Simulation summary

[r2SCAN] InGaN2 [Cm], Ge substituting for In (site 2 of 4), 1 in 8: unit-cell parameter a = 22.50 Å, b = 3.338 Å, c-axis length = 5.835 Å, mean dopant-site bond length (CN = 4) = 1.928 Å, ΔV_atom/V_atom = -1.109 %
[r2SCAN] RuN2 [Pnnm], boron dopant on a nitrogen site, 1/16 substitution: unit-cell parameter a = 4.062 Å, b = 4.876 Å, c-axis length = 2.753 Å, avg. dopant–NN distance = 1.379 Å, ΔV_atom/V_atom = 1.010 %
[PBEsol] Mn2IrCo2PtAl2 [P-4m2], copper dopant on an iridium site, 1/4 substitution: unit-cell parameter a = 4.145 Å, c-axis length = 5.849 Å, mean dopant-site bond length (CN = 8) = 2.482 Å, ΔV_atom/V_atom = -0.713 %
[r2SCAN] Ti3Ta2Al2C3 [R3m]: unit-cell parameter a = 3.083 Å, c-axis length = 48.73 Å